Formula & Symmetry & Case & Method & Remark & Result \\
\hline
Ta2WC2Si & I4mm & - & optB86b-vdW & - & density of states within about 0.2 eV of the Fermi level 0.433 states/eV per atom \\
PtAu3 & C2/m & - & r2SCAN meta-GGA & - & density of states within about 0.2 eV of the Fermi level 0.362 states/eV per atom; mean Fermi velocity 8.339 10⁵ m/s \\
ZrRuZnIn & F-43m & - & r2SCAN meta-GGA & - & density of states within about 0.2 eV of the Fermi level 0.803 states/eV per atom; mean Fermi velocity 3.290 10⁵ m/s; Drude plasma energy (mean over directions) 4.059 eV; resistivity times mean free path, ρλ (mean over directions) 11.54 10⁻¹⁶ Ω m² \\
Ti2PdFeZn2In2 & P-4m2 & - & DFT (PBEsol) & - & density of states within about 0.2 eV of the Fermi level 0.381 states/eV per atom; spin polarisation near the Fermi level -33.94 %; shear modulus (Hill average) 31.63 GPa; Young's modulus (Hill average) 87.64 GPa; elastic constant C11 204.5 GPa; elastic constant C12 53.93 GPa \\
ZrTe2 & R-3m & - & r2SCAN+rVV10 & - & density of states within about 0.2 eV of the Fermi level 0.217 states/eV per atom; mean Fermi velocity 4.350 10⁵ m/s \\
Ti2InN & R3m & - & MS2 & - & density of states within about 0.2 eV of the Fermi level 0.550 states/eV per atom; mean Fermi velocity 2.853 10⁵ m/s \\
tetragonal WRuNi$_{2}$ & I-4m2, tetragonal & - & HISS & - & density of states within about 0.2 eV of the Fermi level 0.438 states/eV per atom; mean Fermi velocity 5.287 10⁵ m/s \\
SrCaPtCu & F-43m & on the lattice of SrCaPtAu & SG4 & - & density of states within about 0.2 eV of the Fermi level 0.530 states/eV per atom; mean Fermi velocity 5.923 10⁵ m/s \\
SrCa3Pt & Pm-3m & - & r2SCAN meta-GGA & - & density of states within about 0.2 eV of the Fermi level 0.650 states/eV per atom; Drude plasma energy (mean over directions) 3.223 eV; resistivity times mean free path, ρλ (mean over directions) 23.77 10⁻¹⁶ Ω m² \\
CsCl-type RuAl & - & - & mBEEF & - & density of states within about 0.2 eV of the Fermi level 0.749 states/eV per atom; mean Fermi velocity 5.834 10⁵ m/s \\
hexagonal HfB$_{2}$ & - & - & HSE06 hybrid DFT & - & density of states within about 0.2 eV of the Fermi level 0.088 states/eV per atom \\
tetragonal SrAu$_{2}$Si$_{2}$ & I4/mmm, tetragonal & - & DFT-LDA & - & density of states within about 0.2 eV of the Fermi level 0.312 states/eV per atom \\
HfTa3Nb2C3 & P3m1 & - & r2SCAN meta-GGA & doubtful & density of states within about 0.2 eV of the Fermi level 0.427 states/eV per atom \\
orthorhombic BeHf & Cmcm, orthorhombic & - & DFT (PBEsol) & - & density of states within about 0.2 eV of the Fermi level 1.171 states/eV per atom; mean Fermi velocity 2.864 10⁵ m/s; Drude plasma energy (mean over directions) 4.743 eV; resistivity times mean free path, ρλ (mean over directions) 7.690 10⁻¹⁶ Ω m² \\
tetragonal NbVAu$_{2}$ & P4/mmm, tetragonal & (110) in-plane biaxial strain of -1.5% & optPBE-vdW & - & density of states within about 0.2 eV of the Fermi level 1.156 states/eV per atom; mean Fermi velocity 3.132 10⁵ m/s \\
tetragonal BeCdSi$_{2}$Bi$_{4}$ & I-4, tetragonal & - & DFT (PBEsol) & - & density of states within about 0.2 eV of the Fermi level 0.055 states/eV per atom; shear modulus (Hill average) 21.41 GPa; Young's modulus (Hill average) 55.61 GPa; elastic constant C11 64.96 GPa; elastic constant C12 36.90 GPa; elastic constant C13 36.32 GPa \\
half-Heusler ErPtBi & - & (001) in-plane biaxial strain of -2% & WC & doubtful: the run may have ended in a false, metastable or unconverged electronic or spin state & density of states within about 0.2 eV of the Fermi level 6.001 states/eV per atom; mean Fermi velocity 0.371 10⁵ m/s; spin polarisation near the Fermi level -94.55 %; largest spin moment on one atom 2.579 μB \\
RuPd2NiGe2 & P-4m2 & - & r2SCAN meta-GGA & - & density of states within about 0.2 eV of the Fermi level 0.729 states/eV per atom; Drude plasma energy (mean over directions) 3.811 eV; Drude plasma energy (in the basal plane) 4.082 eV; Drude plasma energy (along c) 3.200 eV; resistivity times mean free path, ρλ (mean over directions) 11.75 10⁻¹⁶ Ω m²; resistivity times mean free path, ρλ (in the basal plane) 10.33 10⁻¹⁶ Ω m² \\
rhombohedral Zr$_{2}$In$_{2}$N & R-3m, rhombohedral & - & r2SCAN+SOC & - & density of states within about 0.2 eV of the Fermi level 0.446 states/eV per atom \\
cubic ZrTa$_{2}$ & Fd-3m, cubic & - & DFT (PBEsol) & - & density of states within about 0.2 eV of the Fermi level 1.951 states/eV per atom; Drude plasma energy (mean over directions) 4.393 eV; resistivity times mean free path, ρλ (mean over directions) 6.970 10⁻¹⁶ Ω m² \\
hexagonal LaNiCuSi & P-6m2, hexagonal & - & SCAN+rVV10 & - & density of states within about 0.2 eV of the Fermi level 0.706 states/eV per atom \\
Ti6O & P-31m & +2% uniaxial strain along [11-20] & mBEEF & - & density of states within about 0.2 eV of the Fermi level 0.702 states/eV per atom; energy relative to the unstrained cell 3.130 meV/atom; uniaxial stress, positive in tension 3.472 GPa \\
cubic MgRuPdIn & F-43m, cubic & - & r2SCAN meta-GGA & - & density of states within about 0.2 eV of the Fermi level 0.398 states/eV per atom; mean Fermi velocity 5.950 10⁵ m/s \\
monoclinic Mo$_{3}$Cu & P2/m, monoclinic & - & DFT (PBEsol) & - & density of states within about 0.2 eV of the Fermi level 0.773 states/eV per atom; mean Fermi velocity 4.029 10⁵ m/s; shear modulus (Hill average) 77.12 GPa; Young's modulus (Hill average) 209.4 GPa; Poisson's ratio (Hill average) 0.358; longitudinal speed of sound in a polycrystal 5.885 km/s \\